{"formula": "NiSi", "sg": "F-43m", "xc": "BLYP", "heat of formation [eV/atom]": 0.18, "experimental value": "NiSi (Pnma): formation enthalpy = -85.3 kJ/mol (298 K)"}
{"formula": "Ga8Te2Se3S3", "sg": "P3m1", "xc": "PET-OMat-S+D3(BJ) (machine-learned potential)", "heat of formation [eV/atom]": -0.51}